Computed values

Calculations on a Zn atom (bonded to 3 O at 1.88 to 1.93 Å) in amorphous InGaZnO4 of low density (4.75 g/cm³) (defect-free, quenched sample 6) with LAK on r²SCAN geometries (remark: such values missed their lab check; a learned potential made the glass) yield a ⁶⁷Zn quadrupolar coupling constant C_Q of 53.3 MHz.